Calculated properties

When HF-modified α-MoO3(010) (10.8 molecules/nm² adsorbed on the bare surface) (periodic surface cell, 1.29 nm² in area) is calculated with r²SCAN+rVV10 (remark: a rebuilt layer, which a real surface needn't reach; from a provisional projection; the slab may be too thin), the mean ICOHP for F-Mo pairs where the added F binds to 1 Mo is -5.86 eV and the ⟨ICOBI⟩(F–Mo), added F, CN_Mo = 1 is 0.76.
We ran r²SCAN+rVV10 on a single layer of MoS2 in which 5.7 S per nm² have been exchanged for F (periodic surface cell, 1.40 nm² in area) (remark: a rebuilt layer, which a real surface needn't reach; from a provisional projection) and found that its mean ICOHP for F-Mo pairs where the added F binds to 3 Mo is -1.94 eV and its ⟨ICOBI⟩(F–Mo), added F, CN_Mo = 3 is 0.21.